Computed values

magnesium platinum neptunium oxide (Mg2PtNpO8) (space group Cmmm) by r2SCAN meta-GGA → field gradient Vzz (Mg) 0.34 ×10²¹ V/m², field gradient's asymmetry (Mg) 0.54, quadrupole coupling size (Mg) 1.64 MHz, highest NQR line (Mg) 0.468 MHz
intermetallic Ti2NbZn3 (space group P4/mmm) by r2SCAN meta-GGA → field gradient Vzz (Ti) 1.76 ×10²¹ V/m², field gradient's asymmetry (Ti) 0.00, quadrupole coupling size (Ti) 10.5 MHz, highest NQR line (Ti) 2.25 MHz, field gradient Vzz (Nb) 7.17 ×10²¹ V/m², field gradient's asymmetry (Nb) 0.00
Zr4V4Ni3Ru (space group Amm2) by r2SCAN meta-GGA → field gradient Vzz (Ru) -4.88 ×10²¹ V/m², field gradient's asymmetry (Ru) 0.88, quadrupole coupling size (Ru) 54.2 MHz, highest NQR line (Ru) 14.6 MHz
FeCo4 (space group I4/mmm) by r2SCAN meta-GGA → field gradient Vzz (Fe) 0.41 ×10²¹ V/m², field gradient's asymmetry (Fe) 0.00
magnesium ruthenium tantalum oxide (MgRuTaO6) (space group P42nm) by r2SCAN meta-GGA → field gradient Vzz (Mg) 0.41 ×10²¹ V/m², field gradient's asymmetry (Mg) 0.84, quadrupole coupling size (Mg) 1.99 MHz, highest NQR line (Mg) 0.540 MHz, field gradient Vzz (Ru) -0.70 ×10²¹ V/m², field gradient's asymmetry (Ru) 0.31
Rb2SSeTeTi (space group C2/m) by r²SCAN+rVV10 → field gradient Vzz (Se) -4.50 ×10²¹ V/m², field gradient's asymmetry (Se) 0.61, field gradient Vzz (S) 2.60 ×10²¹ V/m², field gradient's asymmetry (S) 0.91, quadrupole coupling size (S) 4.37 MHz, highest NQR line (S) 2.46 MHz
NbNi12Ge3 (space group P4/mmm) by r2SCAN meta-GGA → field gradient Vzz (Nb) 2.84 ×10²¹ V/m², field gradient's asymmetry (Nb) 0.00, quadrupole coupling size (Nb) 22.0 MHz, highest NQR line (Nb) 3.66 MHz
Hf2KO12P3 (space group R-3c) by r2SCAN meta-GGA → field gradient Vzz (K) -2.91 ×10²¹ V/m², field gradient's asymmetry (K) 0.00, quadrupole coupling size (K) 4.25 MHz, highest NQR line (K) 2.12 MHz, field gradient Vzz (Hf) -4.31 ×10²¹ V/m², field gradient's asymmetry (Hf) 0.00
lanthanum nickel germanide (La4NiGe3) (space group Pmm2) by r2SCAN meta-GGA → field gradient Vzz (Ni) -4.13 ×10²¹ V/m², field gradient's asymmetry (Ni) 0.98, quadrupole coupling size (Ni) 16.2 MHz, highest NQR line (Ni) 9.29 MHz
Mn4S3Se2 (space group C2/m) by r2SCAN meta-GGA → field gradient Vzz (Se) -4.68 ×10²¹ V/m², field gradient's asymmetry (Se) 0.22
intermetallic ScZr2Ti (space group Pmmn) by r2SCAN meta-GGA → field gradient Vzz (Sc) -2.34 ×10²¹ V/m², field gradient's asymmetry (Sc) 0.49, quadrupole coupling size (Sc) 12.5 MHz, highest NQR line (Sc) 2.60 MHz, field gradient Vzz (Ti) -1.48 ×10²¹ V/m², field gradient's asymmetry (Ti) 0.03
radium uranium zirconium oxide (Ra2UZrO6) (space group Fm-3m) by r²SCAN+U → field gradient Vzz (O) -1.44 ×10²¹ V/m², field gradient's asymmetry (O) 0.20, quadrupole coupling size (O) 0.890 MHz, highest NQR line (O) 0.265 MHz